Simulation summary

When SrCa₃Ni₄ (space group P3m1) is calculated with PET-OMat-S (machine-learned potential), the minimum optical phonon frequency ω_min at the Γ point (imaginary modes negative) is 23.11 cm⁻¹.

We ran PET-OMat-S (machine-learned potential) on ScTiCu₄ (space group P4/mmm) and found that its minimum optical phonon frequency ω_min at the Γ point (imaginary modes negative) is 119.4 cm⁻¹.

We ran PET-OMAD-S (machine-learned potential) on In₂GaAl₂N₅ (space group I4̄m2) and found that its minimum optical phonon frequency ω_min at the Γ point (imaginary modes negative) is 83.85 cm⁻¹.

We ran DFT (r2SCAN) on CSi₇ (space group I4̄2m) and found that its minimum optical phonon frequency ω_min at the Γ point (imaginary modes negative) is 184.1 cm⁻¹.

We ran HSE12 on Sr₂In (space group P6̄2m) and found that its minimum optical phonon frequency ω_min at the Γ point (imaginary modes negative) is 40.48 cm⁻¹.

When Li4SiGeS6 (space group P1) is calculated with PET-OMat-S (machine-learned potential), the minimum optical phonon frequency ω_min at the Γ point (imaginary modes negative) is 84.54 cm⁻¹.

When TiInCl₆ (space group R3̄) is calculated with SevenNet-l3i5 (machine-learned potential), the minimum optical phonon frequency ω_min at the Γ point (imaginary modes negative) is 74.54 cm⁻¹.

When MoFeGa (space group I4mm) is calculated with hybrid DFT (HSE06) (remark: doubtful), the minimum optical phonon frequency ω_min at the Γ point (imaginary modes negative) is 187.6 cm⁻¹.

We ran DFT (r2SCAN) on Ti₂N₂S (space group Cmc2₁) (-1% strain applied along the [001] axis) and found that its minimum optical phonon frequency ω_min at the Γ point (imaginary modes negative) is 78.80 cm⁻¹, its orientationally averaged electronic relative permittivity ε_r,∞ is 7.209 and its static refractive index n(0) averaged over directions is 2.685.

We ran MACE-MPA-0 (machine-learned potential) on an ultrathin sheet of Sn₂ZrS₆ and found that its minimum optical phonon frequency ω_min at the Γ point (imaginary modes negative) is 33.67 cm⁻¹.

When Lu6O6SeS2 (space group P-31m) is calculated with MACE-MPA-0 (machine-learned potential), the minimum optical phonon frequency ω_min at the Γ point (imaginary modes negative) is 86.16 cm⁻¹.

When Ba2PbMoO6 (space group I4/m) is calculated with CHGNet 0.3.0+D3(BJ) (machine-learned potential), the minimum optical phonon frequency ω_min at the Γ point (imaginary modes negative) is -29.84 cm⁻¹.